Computed values

Compound & Case & Method & Remark & Scatter (1σ) of the core-level O 1s binding-energy shift (over 34 sites) [eV] \\
\hline
amorphous phase of In-Ga-Zn-O with 2:3:1 cation stoichiometry & hydroxyl's O at interstitial H (charge +1) & r2SCAN ΔSCF & a learned potential made the glass; some sites aren't minima in HSE06; some sites include a lasting rearrangement of the glass & 0.36 \\